DFT results

formula	case	theory	remark	result
OH/H-terminated Si(100)-(2×1) (one of each per dimer, all OH on the same side of the dimer row)	Cl atom (in Cl3Ge; bonded to Ge; accepting an H bond from O; one of 3 alike) of reacted GeCl4 (split into Cl3Ge (on Si) and Cl (on Si)), adsorbed at a surface density of 0.85 × 10¹⁴ per cm²	r2SCAN ΔSCF on r2SCAN+rVV10 geometries	its lab check passed, but had no case like this; the surface is metastable, as it has a lower form; includes a rearrangement of the slab; other products may be lower	Cl 2p3/2 binding energy (referenced to the vacuum level of the adsorbate-free surface, calibrated to one measured line) 203.74 eV
clean Ge(100)-p(2×2) surface with asymmetric dimers	Cl atom (bonded to B, and to Ge of the surface) of intact adsorbed BCl3, adsorbed at a surface density of 0.78 × 10¹⁴ per cm²	HSE06 ΔSCF on r2SCAN+rVV10 geometries	its lab check passed, but had no case like this; partly dissociated, with a bond stretched by over 18%; at best metastable, as a reacted form is lower	Cl 2p3/2 binding energy (referenced to the vacuum level of the adsorbate-free surface, calibrated to one measured line) 203.51 eV
bare C54-TiSi2(001)	Cl atom (bonded to Ti of the surface; one of 3 alike) of reacted WCl6 (split into Cl3W (on Si and Ti) and 3 × Cl (on Ti)), coverage 0.64 per nm²	r2SCAN ΔSCF on r2SCAN+rVV10 geometries	its lab check passed, but had no case like this; the thin slab distorts; the surface is metastable, as it has a lower form; other products may be lower	Cl 2p3/2 BE (vs. EF, one-point calibration to experiment) 197.86 eV
hydroxylated m-HfO2(-111) termination (per nm²: 2.3 terminal OH, 2.3 μ-OH, 2.3 H2O)	Cl atom (bonded to Mo) of intact adsorbed MoO2Cl2, adsorbed at a surface density of 0.76 × 10¹⁴ per cm²	r2SCAN ΔSCF on r2SCAN+rVV10 geometries	its lab check passed, but had no case like this; a bond of the surface opens	Cl 2p3/2 binding energy (referenced to the vacuum level of the adsorbate-free surface, calibrated to one measured line) 203.77 eV
hydroxylated (1-102)-oriented α-Al2O3 slab with 4.1 singly coordinated and 4.1 bridging OH groups per nm²	Cl atom (in ClH2Si; bonded to Si) of reacted SiH2Cl2 (split into ClH2Si (on O) and Cl (on Al)), adsorbed at a surface density of 0.82 × 10¹⁴ per cm²	HSE06 ΔSCF on r2SCAN+rVV10 geometries	its lab check passed, but had no case like this; other products may be lower	Cl 2p3/2 binding energy (referenced to the vacuum level of the adsorbate-free surface, calibrated to one measured line) 205.96 eV
bare Ru(0001) surface	Cl atom (bonded to Si, and to Ru of the surface; one of 2 alike) of intact adsorbed SiMe2Cl2, adsorbed at a surface density of 0.99 × 10¹⁴ per cm²	r2SCAN ΔSCF on r2SCAN+rVV10 geometries	its lab check passed, but had no case like this; at best metastable, as a reacted form is lower	Cl 2p3/2 BE (vs. EF, one-point calibration to experiment) 200.37 eV
bare AlN (10-10) substrate	Cl atom (bonded to Si, and to Al of the surface; one of 2 alike) of intact adsorbed Si2Cl6, adsorbed at a surface density of 1.08 × 10¹⁴ per cm²	HSE06 ΔSCF on r2SCAN+rVV10 geometries	its lab check passed, but had no case like this; at best metastable, as a reacted form is lower	Cl 2p3/2 binding energy (referenced to the vacuum level of the adsorbate-free surface, calibrated to one measured line) 206.26 eV
pristine CoSi2(111) terminated by a complete Si–Co–Si triple layer	Cl atom (in Cl3Nb; bonded to Nb, and to Si of the surface; one of 2 alike) of reacted NbCl5 (split into Cl3Nb (on Co and Si) and 2 × Cl (on Si)), adsorbed at a surface density of 0.91 × 10¹⁴ per cm²	PBEsol ΔSCF on r2SCAN+rVV10 geometries	its lab check passed, but had no case like this; other products may be lower	Cl 2p3/2 BE (vs. EF, one-point calibration to experiment) 198.57 eV
bare θ-TaN(0001), ending in Ta	Cl atom (bonded to 3 Ta of the surface) of reacted MoO2Cl2 (split into ClMo (on Ta), 2 × O (on Ta) and Cl (on Ta)), adsorbed at a surface density of 1.12 × 10¹⁴ per cm²	r2SCAN ΔSCF on r2SCAN+rVV10 geometries	its lab check passed, but had no case like this; the surface is metastable, as it has a lower form; other products may be lower	Cl 2p3/2 BE (vs. EF, one-point calibration to experiment) 200.07 eV
bare monoclinic ZrO2(-111)	Cl atom (in Cl5W; bonded to W; Cl-W 2.31 Å) of reacted WCl6 (split into Cl5W (on O and Zr) and Cl (on Zr)), coverage 0.75 per nm²	HSE06 ΔSCF on r2SCAN+rVV10 geometries	its lab check passed, but had no case like this; other products may be lower; less sure, as electrons probably drifted into a level that the hole pulls down	Cl 2p3/2 binding energy (referenced to the vacuum level of the adsorbate-free surface, calibrated to one measured line) 204.39 eV
amorphous Si2N2O (NH2: 1.7 nm⁻², OH: 3.4 nm⁻², NH: 3.4 nm⁻²)	Cl atom (bonded to Al; accepting an H bond from N; one of 3 alike) of intact adsorbed AlCl3, adsorbed at a surface density of 0.85 × 10¹⁴ per cm²	r2SCAN ΔSCF on r2SCAN+rVV10 geometries	its lab check passed, but had no case like this; one small patch, and a learned potential made the glass; the surface is metastable, as it has a lower form; a bond of the surface opens	Cl 2p3/2 binding energy (referenced to the vacuum level of the adsorbate-free surface, calibrated to one measured line) 203.25 eV
β-Si3N4 (0001) facet functionalized with NH2 at 6.0/nm² and NH at 6.0/nm²	Cl atom (in Cl5H5HfN3Si2; bonded to Si; Cl-Si 2.04 Å; one of 4 alike) of the adsorbed product of the step Hf-N-H* + Si2Cl6 → Hf-N-Si(SiCl3)Cl2* + HCl (earlier: HfCl4 binds at N-H and loses Cl as HCl, then NH3 replaces the grafted group's Cl with NH2, releasing HCl (three times); SiCl3 = trichlorosilyl), adsorbed at a surface density of 0.67 × 10¹⁴ per cm²	PBEsol ΔSCF on r2SCAN+rVV10 geometries	its lab check passed, but had no case like this; the product may have lower forms	Cl 2p3/2 binding energy (referenced to the vacuum level of the adsorbate-free surface, calibrated to one measured line) 203.33 eV
Si0.5Ge0.5(100)-(2×1), with one Cl on each dimer atom	surface Cl atom (bonded to Si of the adsorbate; 3.5 Å above the adsorbate-free surface's top heavy atom) beside reacted SiH2I2 (split into ClH2ISi (with Cl from the slab, with no bond to the surface) and I (on Ge)), coverage 0.82 per nm²	r2SCAN ΔSCF on r2SCAN+rVV10 geometries	its lab check passed, but had no case like this; one random arrangement of the alloy; other products may be lower	Cl 2p3/2 binding energy (referenced to the vacuum level of the adsorbate-free surface, calibrated to one measured line) 205.24 eV
hydroxylated hexagonal La2O3(0001) with a surface OH concentration of 10.0 × 10¹⁴ cm⁻²	Cl atom (bonded to 3 La of the surface; accepting an H bond from O) of reacted SiHCl3 (split into Cl2HSi (on O) and Cl (on La)), adsorbed at a surface density of 0.83 × 10¹⁴ per cm²	PBEsol ΔSCF on r2SCAN+rVV10 geometries	its lab check passed, but had no case like this; one of several forms of this termination; the surface is metastable, as it has a lower form; other products may be lower; a little less sure, as it converged slowly	Cl 2p3/2 binding energy (referenced to the vacuum level of the adsorbate-free surface, calibrated to one measured line) 201.72 eV
bare Pt(111)	Cl atom (in Cl4W; bonded to W, and to Pt of the surface) of the adsorbed product of the step WCl5 → WCl4* + Cl*, coverage 0.94 per nm²	PBEsol ΔSCF on r2SCAN+rVV10 geometries	its lab check passed, but had no case like this; the program warned about the relaxation's electronic state; the product may have lower forms	Cl 2p3/2 BE (vs. EF, one-point calibration to experiment) 197.93 eV
adsorbate-free In2O3(111) in the bixbyite structure	Cl atom (in Cl3Zr; bonded to Zr, and to In of the surface; one of 2 alike) of reacted ZrCl4 (split into Cl3Zr (on In and O) and Cl (on In)), adsorbed at a surface density of 0.56 × 10¹⁴ per cm²	r2SCAN ΔSCF on r2SCAN+rVV10 geometries	its lab check passed, but had no case like this; other products may be lower	Cl 2p3/2 binding energy (referenced to the vacuum level of the adsorbate-free surface, calibrated to one measured line) 203.79 eV
bare NiSi(010), in the setting Pnma, whose b is the shortest axis	Cl atom (in Cl4W; bonded to W, and to Si of the surface) of reacted WCl5 (split into Cl4W (on Ni and Si) and Cl (on Si)), coverage 0.89 per nm²	RPBE ΔSCF on r2SCAN+rVV10 geometries	its lab check passed, but had no case like this; the thin slab distorts; the surface is metastable, as it has a lower form; other products may be lower	Cl 2p3/2 BE (vs. EF, one-point calibration to experiment) 199.12 eV
bare Rh(111) surface	Cl atom (bonded to 3 Rh of the surface) of the adsorbed product of the step TaCl5 → TaCl4* + Cl*, adsorbed at a surface density of 1.01 × 10¹⁴ per cm²	RPBE ΔSCF on r2SCAN+rVV10 geometries	its lab check passed, but had no case like this; the product may have lower forms	Cl 2p3/2 BE (vs. EF, one-point calibration to experiment) 198.60 eV
bare Cu(110) surface	Cl atom (bonded to 2 Cu of the surface) of the adsorbed product of the step SiH2Cl2 → SiH2Cl* + Cl*, adsorbed at a surface density of 0.93 × 10¹⁴ per cm²	r2SCAN ΔSCF on r2SCAN+rVV10 geometries	its lab check passed, but had no case like this; the product may have lower forms	Cl 2p3/2 BE (vs. EF, one-point calibration to experiment) 198.03 eV
bare, unpassivated (101) surface of the anatase polymorph of TiO2	Cl atom (in ClF2; bonded to 2 F, and to O of the surface) of reacted ClF3 (split into ClF2 (on O) and F (on Ti)), adsorbed at a surface density of 0.86 × 10¹⁴ per cm²	PBEsol ΔSCF on r2SCAN+rVV10 geometries	its lab check passed, but had no case like this; other products may be lower; less sure, as electrons probably drifted into a level that the hole pulls down	Cl 2p3/2 binding energy (referenced to the vacuum level of the adsorbate-free surface, calibrated to one measured line) 209.35 eV
bare Ta(110) surface	Cl atom (bonded to 3 Ta of the surface) of reacted ClF3 (split into Cl (on Ta) and 3 × F (on Ta)), adsorbed at a surface density of 0.81 × 10¹⁴ per cm²	r2SCAN ΔSCF on r2SCAN+rVV10 geometries	its lab check passed, but had no case like this; other products may be lower	Cl 2p3/2 BE (vs. EF, one-point calibration to experiment) 199.67 eV
hydroxylated w-ZnO(0001) with a bridging OH coverage of 5.6 nm⁻²	Cl atom (bonded to 2 F, and to O of the surface) of intact adsorbed ClF3, adsorbed at a surface density of 0.92 × 10¹⁴ per cm²	HSE06 ΔSCF on r2SCAN+rVV10 geometries	its lab check passed, but had no case like this; the slab has an unscreened polarization field; partly dissociated, with a bond stretched by over 18%; the slab's own field lowers the top's lines by roughly 0.2 eV against the substrate's; at best metastable, as a reacted form is lower; a bond of the surface opens; less sure, as electrons probably drifted into a level that the hole pulls down	Cl 2p3/2 binding energy (referenced to the vacuum level of the adsorbate-free surface, calibrated to one measured line) 207.24 eV